First-principles data

Task: estimate the HSE06 result for tetragonal CuZnGaSe3 [No. 122].
Answer: computed band gap 1.55 eV

Q: What does DD-r2SCANH with spin-orbit coupling give for chalcopyrite AgAlTe2?
A: The computed band gap is 2.22 eV.
When it is measured, the band gap is 2.27 eV (chalcopyrite, direct).

Q: What does r2SCAN give for monoclinic Zr5Ge4 [No. 14] (non-spin-polarized)?
A: The computed band gap is 0.00 eV.

Q: What does HSE06 give for BaPt2O6 [P-31m]?
A: The computed band gap is 0.00 eV.

Task: estimate the HSE06 result for beta-Si3N4 [No. 176].
Answer: computed band gap 5.79 eV
Measurements on Si3N4 (amorphous) find a band gap of 5.0 eV (stoichiometric).

Task: estimate the PBEsol result for tetragonal Ti2CuSb3 [No. 115].
Answer: computed band gap 0.00 eV

Q: What does HSE06+D3 give for Hg2In(BC4N4)3(CN)4 [P3m1]?
A: The computed band gap is 6.09 eV.

Q: What does r2SCAN give for tetragonal K4CdV5O15Cl [No. 75]?
A: The computed band gap is 2.40 eV.

Q: What does r2SCANh give for tetragonal InTi15O32 [No. 115]?
A: The computed band gap is 0.00 eV.

Q: What does r2SCAN give for Ti5Ta [P-62m]?
A: The computed band gap is 0.00 eV.

Q: What does G0W0 with spin-orbit coupling give for tetragonal LaAgTiO4 [No. 129]?
A: The computed band gap is 3.16 eV.

Task: estimate the r2SCAN result for orthorhombic BaRhSb2 [No. 63].
Answer: computed band gap 0.00 eV

Task: estimate the G0W0 with spin-orbit coupling result for tetragonal MgCdZn2Se4 [No. 121].
Answer: computed band gap 2.70 eV

Task: estimate the HSE06 result for hexagonal Zr5Al3C [No. 193].
Answer: computed band gap 0.00 eV

Q: What does HSE06 give for K3GdI6 [P21/c]?
A: The computed band gap is 4.21 eV.

Task: estimate the r2SCAN result for orthorhombic ZrIrBe [No. 51].
Answer: computed band gap 0.00 eV